First-principles data

SrAg2Te2 (I4/mmm) by GGA-PBEsol (remark: doubtful: it relaxed to a cell whose proportions differ from the given one's by over 8%) → bulk elastic modulus 50 GPa
Ga2AlAsSb2 (C222) by GGA-PBEsol → bulk elastic modulus 58 GPa
Ta<sub>2</sub>MoGa<sub>2</sub> (No. 127) by GGA-PBEsol → bulk elastic modulus 210 GPa
CsRbHg2 (P-1) by PET-MAD-S 1.6 (machine-learned potential) → bulk elastic modulus 9 GPa
SrCa<sub>2</sub>Cu<sub>9</sub> (No. 12) by PET-MAD-S 1.6 (machine-learned potential) → bulk elastic modulus 71 GPa
YHf<sub>4</sub>Co<sub>5</sub> (No. 123) by GGA-PBEsol → bulk elastic modulus 150 GPa
PdNiAuIn<sub>2</sub> (No. 156) by MACE-MPA-0 (machine-learned potential) → bulk elastic modulus 100 GPa
ordered IrRhZnAl<sub>0.75</sub>In<sub>0.25</sub> (No. 111) by MACE-MPA-0 (machine-learned potential) → bulk elastic modulus 188 GPa
Cs<sub>2</sub>AcBiTe<sub>4</sub> (No. 10) by MACE-MPA-0 (machine-learned potential) → bulk elastic modulus 23 GPa
Li<sub>2</sub>SiTeSe<sub>2</sub> (No. 36) by PET-OMat-S+D3(BJ) (machine-learned potential) → bulk elastic modulus 32 GPa
Sr<sub>2</sub>RuGa (No. 160) by GGA-PBEsol → bulk elastic modulus 27 GPa
Sc<sub>3</sub>Rh<sub>2</sub>In<sub>3</sub> (No. 189) by GGA-PBEsol → bulk elastic modulus 103 GPa